| Crystal | Symmetry | Case | Theory | Length of the defect's C-W bond [angstrom] |
|---|---|---|---|---|
| monoclinic hafnium oxide | P21/c, No. 14 | nearest-neighbor C_O–W_Hf pair, q = -2, 4-coordinate O site, point group C1 | HSE06 at r²SCAN's lattice | 2.035 |